* Ti<sub>3</sub>Co<sub>2</sub>Ir<sub>3</sub> (P-62m): HISS computed VBM–CBM gap 0.00 eV